DFT results

According to PBEsol, RuZn7 in Fm-3m has a DOS within ~0.2 eV of E_F of 0.479 states/eV per atom.

According to HSE06, RuBi6O12 in R-3 has a calculated bandgap of 0.0 eV.